Relaxed structures from a DFT study of the gas-phase oxidative addition NiCl2 + GeH4 → NiH(GeH3)Cl2

They can include metastable forms and fragments. Learned potentials proposed many of the starting structures.

A free molecule (2 Cl, 1 Ge, 4 H and 1 Ni atoms, singlet), relaxed in ωB97X-D3(BJ):
8
pbc="F F F"
Ni 1.111 -0.001 -0.487
Cl 1.434 -1.859 0.397
Cl 0.654 1.79 -1.444
Ge -1.128 0.046 0.58
H -1.052 -0.705 1.909
H -1.921 -0.7 -0.497
H -1.559 1.502 0.753
H 2.461 -0.073 -1.213

A free molecule (2 Cl, 1 Ge, 4 H and 1 Ni atoms, triplet), relaxed in ωB97X-D3(BJ):
8
pbc="F F F"
Ni 1.133 0.004 -0.497
Cl 1.35 -1.839 0.449
Cl 0.538 1.756 -1.452
Ge -1.1 0.037 0.57
H -1.047 -0.736 1.885
H -1.878 -0.671 -0.538
H -1.49 1.499 0.776
H 2.493 -0.051 -1.194

The reactants' complex (2 Cl, 1 Ge, 4 H and 1 Ni atoms, triplet), relaxed in ωB97X-D3(BJ):
8
pbc="F F F"
Ni 0.582 -0.491 1.463
Cl 0.937 1.44 2.246
Cl -0.088 -2.488 1.282
Ge -0.349 0.327 -1.022
H -0.558 -0.733 -2.098
H -1.525 0.416 -0.052
H 0.944 -0.164 -0.246
H 0.056 1.692 -1.572
